Re on Mg's site in MgO (Fm-3m) (charge -1) was studied in r2SCAN (remark: such values missed their lab check, which had only other elements; the frozen core may make Mg's shifts 10 to 20% too large), where its initial-state Mg 2p core-level shift (CLS) in binding energy vs. pristine bulk, mean over 9 atoms 2.9 Å from the defect centre equals -0.35 eV and its initial-state Mg 2p core-level shift (CLS) in binding energy vs. pristine bulk, mean over 6 atoms 4.2 Å from the defect centre equals -0.47 eV.